{"formula": "SrLaSi4", "sg": "I-4m2", "xc": "HSE06", "remark": "doubtful: it includes the strain energy of another functional's geometry", "formation energy from the elements [eV/atom]": -0.53}
{"formula": "CdB2GeO6", "sg": "R-3, no. 148", "xc": "AM05", "formation energy from the elements [eV/atom]": -2.01}
{"formula": "Ga3InY4Se2", "sg": "Pm, no. 6", "xc": "LDA", "remark": "doubtful: it includes the strain energy of another functional's geometry", "formation energy from the elements [eV/atom]": -1.18}
{"formula": "BaPdLiGa", "sg": "R3m", "xc": "LDA", "formation energy from the elements [eV/atom]": -0.52}
{"formula": "Au2BaSiTe3Se", "sg": "Cm, no. 8", "xc": "HSE06", "formation energy from the elements [eV/atom]": -0.61}
{"formula": "Ni2IrNb2Ta", "sg": "I4/mmm, no. 139", "xc": "SevenNet-l3i5 (machine-learned potential)", "remark": "doubtful: it relaxed to a cell whose proportions differ from the given one's by over 8%", "formation energy from the elements [eV/atom]": -0.29}
{"formula": "CaSr2Sb2", "sg": "Cmc21, no. 36", "xc": "GGA-PBEsol", "formation energy from the elements [eV/atom]": -1.02}
{"formula": "W2V2CN3", "sg": "Cmmm", "xc": "LDA", "formation energy from the elements [eV/atom]": -0.64}
{"formula": "GeSiS4", "sg": "I-4, no. 82", "xc": "AM05", "remark": "doubtful: it includes the strain energy of another functional's geometry", "formation energy from the elements [eV/atom]": -0.45}
{"formula": "Ag5Cr", "sg": "Cmmm, no. 65", "xc": "r²SCAN", "formation energy from the elements [eV/atom]": 0.11}
{"formula": "WLiNa2O3F3", "sg": "R3, no. 146", "xc": "GGA-PBEsol", "formation energy from the elements [eV/atom]": -2.54}
{"formula": "Cs4RbF5", "sg": "C2/m, no. 12", "xc": "HSE06", "formation energy from the elements [eV/atom]": -2.70}
{"formula": "CoPtHf4", "sg": "P4/mmm, no. 123", "xc": "GGA-PBEsol", "formation energy from the elements [eV/atom]": -0.48}
{"formula": "LuGeBi", "sg": "Cmcm, no. 63", "xc": "SevenNet-l3i5 (machine-learned potential)", "formation energy from the elements [eV/atom]": -0.47}
{"formula": "Sr3CaTe4", "sg": "Cmmm", "xc": "PBEsol+D3(BJ)", "formation energy from the elements [eV/atom]": -1.83}
{"formula": "Zn5HgSe6", "sg": "C222, no. 21", "xc": "PET-MAD-S 1.6 (machine-learned potential)", "formation energy from the elements [eV/atom]": -0.76}
{"formula": "AgAu2Al", "sg": "Cm", "xc": "vdW-DF3-opt1", "remark": "doubtful: it includes the strain energy of another functional's geometry", "formation energy from the elements [eV/atom]": -0.23}
{"formula": "BaNaAs", "sg": "F-43m, no. 216", "xc": "r²SCAN", "formation energy from the elements [eV/atom]": -1.03}
{"formula": "CuLaSr", "sg": "Cmcm, no. 63", "xc": "MACE-MPA-0 (machine-learned potential)", "remark": "doubtful: it relaxed to a cell whose proportions differ from the given one's by over 8%", "formation energy from the elements [eV/atom]": -0.09}
{"formula": "Ti2PdTe3Se3", "sg": "R3", "xc": "rVV10", "formation energy from the elements [eV/atom]": -0.65}
{"formula": "Mg3SeTe2", "sg": "I-4m2, no. 119", "xc": "LDA", "formation energy from the elements [eV/atom]": -0.96}
{"formula": "Al3Pb", "sg": "Pm-3m", "xc": "PET-OMAD-S (machine-learned potential)", "formation energy from the elements [eV/atom]": 0.28}
{"formula": "BaSWO6", "sg": "P3, no. 143", "xc": "GGA-PBEsol", "formation energy from the elements [eV/atom]": -2.13}
{"formula": "TlZr2", "sg": "I4/mmm, no. 139", "xc": "HSE06", "formation energy from the elements [eV/atom]": -0.16}
{"formula": "TiHfCSi", "sg": "Pmn21, no. 31", "xc": "HSE06", "remark": "doubtful: it includes the strain energy of another functional's geometry", "formation energy from the elements [eV/atom]": -0.51}
{"formula": "KGdO2", "sg": "R-3m, no. 166", "xc": "HSE06", "formation energy from the elements [eV/atom]": -2.49}
{"formula": "RuMn2Si", "sg": "F-43m, no. 216", "xc": "HSE06", "formation energy from the elements [eV/atom]": -0.28}
{"formula": "Ti2Ag4SeSTe4", "sg": "Cm, no. 8", "xc": "BEEF-vdW", "formation energy from the elements [eV/atom]": -0.40}
{"formula": "Be2MgAs2", "sg": "P-3m1, no. 164", "xc": "GGA-PBEsol", "formation energy from the elements [eV/atom]": -0.34}
{"formula": "GaCdRhIr", "sg": "F-43m, no. 216", "xc": "PET-OMat-S (machine-learned potential)", "formation energy from the elements [eV/atom]": -0.19}
{"formula": "Pb3SeTe2", "sg": "Immm, no. 71", "xc": "HSE06", "formation energy from the elements [eV/atom]": -0.50}
{"formula": "Mg5CaSe6", "sg": "Cm, no. 8", "xc": "r2SCAN+rVV10", "remark": "doubtful: it includes the strain energy of another functional's geometry", "formation energy from the elements [eV/atom]": -1.52}